DFT results

Formula, Symmetry, Theory, Density of states at the Fermi level with spin-orbit coupling [per eV per atom]
monoclinic Rb₂Hg₂PuTe₄, C2/m, r2SCAN+rVV10, 0.41